Simulation summary

| Compound | Case | Method | Remark | Result |
|---|---|---|---|---|
| clean (110) facet of W | phenylphosphonic acid adsorbed, 1.13 nm² cell | transition-state theory on rev-vdW-DF2//r2SCAN+rVV10 | this method missed its lab check on desorption | kB T² d ln k_des/dT for molecular desorption at 250 °C 3.94 eV; log10(k_des/s⁻¹) for molecular desorption at 150 °C -26.6; log10(k_des/s⁻¹) for molecular desorption at 250 °C -17.6; log10(k_des/s⁻¹) for molecular desorption at 350 °C -11.5; log10(k_des/s⁻¹) for molecular desorption at 450 °C -7.1 |
| clean (0001) facet of Ru | acetic acid adsorbed, 1.01 nm² cell | transition-state theory on optB88-vdW//r2SCAN+rVV10 | not checked against measurements | kB T² d ln k_des/dT for molecular desorption at 250 °C 0.88 eV; log10(k_des/s⁻¹) for molecular desorption at 150 °C 6.1; log10(k_des/s⁻¹) for molecular desorption at 250 °C 8.1; log10(k_des/s⁻¹) for molecular desorption at 350 °C 9.5; log10(k_des/s⁻¹) for molecular desorption at 450 °C 10.5 |
| amorphous SiO2 surface with an OH density of 4.1 nm⁻² | Mo(CO)6 adsorbed on a full inhibitor layer of methanesulfonic acid (bound by MeSO3H + OH* → CH3SO3* + H2O; 3.4 per nm²), less one molecule per cell,, 1.45 nm² cell | transition-state theory on optB88-vdW//r2SCAN+rVV10 | not checked against measurements; one patch of a glass that a learned potential made; the slab has a lower form; with estimated vibrations | kB T² d ln k_des/dT for molecular desorption at 250 °C 1.00 eV; log10(k_des/s⁻¹) for molecular desorption at 150 °C 4.5; log10(k_des/s⁻¹) for molecular desorption at 250 °C 6.8; log10(k_des/s⁻¹) for molecular desorption at 350 °C 8.3 |
| clean (110) facet of Mo | (cyclopentadienyl)tris(dimethylamido)hafnium adsorbed, 1.12 nm² cell | transition-state theory on optB88-vdW//r2SCAN+rVV10 | not checked against measurements | kB T² d ln k_des/dT for molecular desorption at 250 °C 2.88 eV; log10(k_des/s⁻¹) for molecular desorption at 150 °C -11.0; log10(k_des/s⁻¹) for molecular desorption at 250 °C -4.4; log10(k_des/s⁻¹) for molecular desorption at 350 °C 0.0; log10(k_des/s⁻¹) for molecular desorption at 450 °C 3.2 |